Crystal & Space group & Case & Functional & Remark & Result \\
\hline
ScInSe2Te & - & freestanding sheet & PBEsol & doubtful & EA 4.72 eV \\
Co2RuPtCu4 & P4mm & - & LDA & doubtful: it includes the strain energy of another functional's geometry & E_form 0.12 eV/atom \\
GaBNP & #31 & - & MS2 & - & average volume per atom 11.6 Å³/atom \\
chalcopyrite copper aluminum diselenide & - & +3% equibiaxial strain in (001) & PBEsol & without LO-TO splitting & ω_max(Γ) 350 cm^-1 \\
NaSi (sodium silicide) & #15 & +2.4% equibiaxial strain in (001) & PBEsol & - & longest Si–X distance (X = first-shell neighbor) 2.478 Å; out-of-plane strain ε_⊥ for the (001) orientation -1.910 % \\
GeSi2O6 & #5 & -1.2% equibiaxial strain in (001) & SevenNet-l3i5 (machine-learned potential) & - & average volume per atom 13.4 Å³/atom \\
Co2PtPd2Ni3 & #25 & +1.5% shear, axes [001] and [100] & PBEsol & - & magnetic moment 0.88 μB/atom \\
Mg4GdCu & #65 & - & PBE+U & - & magnetic moment 0.00 μB/atom \\
Ge4S6TeSe & Pm & - & PBE+D3(BJ) & - & crystal density 4.572 g/cm³; mean NN distance 2.449 Å; unit-cell edge length a 6.101 Å; b-axis lattice constant 3.429 Å; c 11.97 Å; conventional-cell β 91.50 ° \\
Au2O3 (gold(III) oxide) & #43 & under uniaxial strain of +2.4% in the [001] direction & PBEsol & - & hole conductivity effective mass (directional harmonic mean) 2.104 m0; strain energy per atom 0.779 meV per atom; applied uniaxial stress (σ > 0 for tension) 1.035 GPa \\
GeSi2 & #12 & +3% biaxial strain in (001), no Poisson relaxation & PBEsol & - & strain energy per atom 22.87 meV per atom; average in-plane stress (σ_xx + σ_yy)/2 (tensile > 0) 5.473 GPa \\
TlGaSeTe & #187 & - & PBE+D3(BJ) & - & average volume per atom 30.5 Å³/atom \\
GeSi5 & #44 & under 4 GPa & PBEsol & - & average volume per atom 19.6 Å³/atom \\
ZrTiInN & P-6m2 & -0.75% biaxial strain in the (0001) plane & PBE & - & out-of-plane strain ε_⊥ for the (0001) orientation 0.575 % \\
thiospinel iron chromium sulfide & - & - & PBEsol & not the ground state; doubtful & DOS within ~0.4 eV of E_F 0.715 states/eV per atom; spin polarization near E_F -47.34 % \\
B2 BeNi & - & - & AM05 & without LO-TO splitting & ω_max(Γ) 510 cm^-1 \\